Calculated properties

[LAK on r2SCAN geometries] amorphous InGaZnO4 (cooled at 3 K/ps), O atom (bonded to 3 In and 1 Ga; 3.08 Å from the defect) at an O vacancy with one H 2.2 Å away (charge -1; as H on metal; the missing O was bonded to 1 In, 1 Ga and 2 Zn; the metals nearest to the vacant site are Ga at 1.7 Å, Zn at 1.8 Å, Zn at 2.3 Å, In at 2.4 Å and Zn at 2.9 Å) (remark: such values missed their lab check; a learned potential made the glass; metals trap two of the electrons, and in HSE06 such forms are almost never as stable as charge +1): ¹⁷O quadrupole coupling C_Q (eQV_zz/h) = -1.53 MHz
[DFT (r2SCAN)] a-InGaZnO (In:Ga:Zn = 1:4:1), O atom (bonded to 1 In and 2 Ga at 1.83 to 2.23 Å), pristine structure from quench run 8 (remark: such values missed their lab check; a learned potential made the glass): ¹⁷O quadrupole coupling C_Q (eQV_zz/h) = 5.60 MHz, quadrupolar asymmetry parameter η_Q = 0.30
[HSE06 on r2SCAN geometries] amorphous ternary oxide containing gallium and zinc in a mole ratio of 1 to 2, O atom (bonded to 1 Ga and 3 Zn; to 1 Ga and 2 Zn without the defect; 3.88 Å from the defect) at interstitial H (charge +1; as a hydroxyl; nearest metals Zn at 2.3 Å, Zn at 2.5 Å, Ga at 2.6 Å, Zn at 2.8 Å and Zn at 2.9 Å) (remark: such values missed their lab check; a learned potential made the glass): ¹⁷O quadrupole coupling C_Q (eQV_zz/h) = -2.66 MHz
[HSE06 on r2SCAN geometries] a-InGaZnO (In:Ga:Zn = 2:1:3), O atom (bonded to 1 In and 3 Zn at 1.94 to 2.16 Å), pristine structure from quench run 3 (remark: such values missed their lab check; a learned potential made the glass; the sign means little, as η is near 1): ¹⁷O quadrupole coupling C_Q (eQV_zz/h) = 1.92 MHz
[HSE06 on r2SCAN geometries] amorphous ternary oxide containing indium and gallium in a mole ratio of 1 to 2, O atom (bonded to 2 In and 1 Ga; 2.64 Å from the defect) at interstitial H (charge +1; as a hydroxyl; nearest metals Ga at 2.5 Å, Ga at 2.7 Å, Ga at 2.7 Å, In at 2.7 Å and Ga at 3.3 Å) (remark: such values missed their lab check; a learned potential made the glass): ¹⁷O quadrupole coupling C_Q (eQV_zz/h) = 6.00 MHz
[DFT (r2SCAN)] amorphous ternary oxide containing indium and zinc in a mole ratio of 5 to 1, O atom (bonded to 3 In and 1 Zn at 1.95 to 2.19 Å), pristine structure from quench run 5 (remark: such values missed their lab check; a learned potential made the glass): ¹⁷O quadrupole coupling C_Q (eQV_zz/h) = -0.85 MHz, quadrupolar asymmetry parameter η_Q = 0.81
[LAK on r2SCAN geometries] a-InGaZnO (In:Ga:Zn = 10:1:1), O atom (bonded to 3 In and 1 Zn; to 3 In without the defect; 2.49 Å from the defect) at an O vacancy with one H 2.7 Å away (charge -1; as H on metal; the missing O was bonded to 3 In; the metals nearest to the vacant site are Ga at 1.6 Å, In at 2.1 Å, In at 2.1 Å, In at 2.2 Å and In at 3.9 Å) (remark: such values missed their lab check; a learned potential made the glass; it may ionize in a larger cell; metals trap two of the electrons, and in HSE06 such forms are almost never as stable as charge +1; the sign means little, as η is near 1): ¹⁷O quadrupole coupling C_Q (eQV_zz/h) = 2.04 MHz
[HSE06 on r2SCAN geometries] amorphous In-Ga-Zn oxide (In:Ga:Zn = 3:2:1), O atom (bonded to 2 In and 1 Ga at 1.90 to 2.13 Å), defect-free, quenched sample 5 (remark: such values missed their lab check; a learned potential made the glass): ¹⁷O quadrupole coupling C_Q (eQV_zz/h) = 5.31 MHz
[HSE06 on r2SCAN geometries] amorphous Ga-Zn oxide (Ga:Zn = 2:1), O atom (bonded to 1 Ga and 3 Zn; 3.03 Å from the defect) at an O vacancy (charge 0; the missing O was bonded to 2 Ga and 2 Zn; nearest metals Zn at 1.6 Å, Zn at 1.6 Å, Ga at 1.9 Å, Ga at 2.5 Å and Ga at 3.5 Å) (remark: such values missed their lab check; a learned potential made the glass): ¹⁷O quadrupole coupling C_Q (eQV_zz/h) = -1.57 MHz
[HSE06 on r2SCAN geometries] amorphous ternary oxide containing gallium and zinc in a mole ratio of 1 to 5, O atom (bonded to 1 Ga and 3 Zn; 2.86 Å from the defect) at interstitial H (charge -1; as H on metal; nearest metals Zn at 1.6 Å, Zn at 1.8 Å, Zn at 3.1 Å, Zn at 3.2 Å and Ga at 3.3 Å) (remark: such values missed their lab check; a learned potential made the glass; usually not the lowest form at this charge): ¹⁷O quadrupole coupling C_Q (eQV_zz/h) = 2.57 MHz
[DFT (r2SCAN)] amorphous In-Zn oxide (In:Zn = 2:1), O atom (bonded to 4 In; 2.90 Å from the defect) at an O vacancy holding one H (charge +1; as H on metal; the missing O was bonded to 3 In and 1 Zn; nearest metals In at 1.9 Å, In at 2.3 Å, In at 2.3 Å, Zn at 2.7 Å and In at 3.3 Å) (remark: such values missed their lab check; a learned potential made the glass): ¹⁷O quadrupole coupling C_Q (eQV_zz/h) = 3.34 MHz, quadrupolar asymmetry parameter η_Q = 0.54
[DFT (r2SCAN)] amorphous ternary oxide containing indium and gallium in a mole ratio of 3 to 1, O atom (bonded to 2 In and 1 Ga; 3.27 Å from the defect) at an O vacancy (charge +2; the missing O was bonded to 3 In and 1 Ga; nearest metals In at 2.1 Å, Ga at 2.4 Å, In at 2.5 Å, In at 2.7 Å and Ga at 3.3 Å) (remark: such values missed their lab check; a learned potential made the glass): ¹⁷O quadrupole coupling C_Q (eQV_zz/h) = 3.73 MHz, quadrupolar asymmetry parameter η_Q = 0.37